Computed values

Q: What does r2SCAN give for Nd8PoO3(AsO4)7F (space group P1)?
A: The formation energy is -2.54 eV per atom.

Task: estimate the r2SCAN+U result for CuMg15Ni16O32 (space group I4/mmm).
Answer: shear modulus 114 GPa and Young's modulus 285 GPa

Task: estimate the HSE06 result for K2CuAlF6 (space group Fm-3m).
Answer: calculated band gap 3.79 eV

Q: What does r2SCAN+rVV10 give for TiGeTe4 (space group Cmc2_1)?
A: The density is 6.15 g/cm³, the energy above competing phases is 9 meV/atom and the cohesive energy is 3.58 eV/atom.